{"compound": "MnCdAl2", "space_group": "No. 139", "method": "DFT (LDA)", "atomic volume [Å^3/atom]": 14.6}